DFT results

Crystal & Symmetry & System & Functional & Formation energy [eV atom⁻¹] \\
\hline
TaMoCN & No. 156 & P3m1 order with 6% unlike pairs & PBEsol & -0.60 \\